At the DFT-r2SCAN level, Si on the Ru site at the Σ3 (112)[11̄0] symmetric tilt grain boundary of CsCl-type RuAl (segregant areal density 4.59 nm^-2) (remark: the solute changed the boundary's structure) shows a minimum Si-Ru distance of 2.38 Å, a minimum Si-Al distance of 2.57 Å, a Bader charge on the silicon solute of -0.21 e and an expansion normal to the boundary relative to the clean boundary of 0.04 Å. According to DFT-r2SCAN, the Si-decorated (112̄3)[11̄00] symmetric tilt grain boundary in hcp Ru (Ru-site substitution, solute areal density 3.63 nm⁻²) (remark: the solute changed the boundary's structure) has a minimum Si-Ru distance of 2.32 Å, a Bader charge on the silicon solute of 0.72 e and an expansion normal to the boundary relative to the clean boundary of -0.10 Å.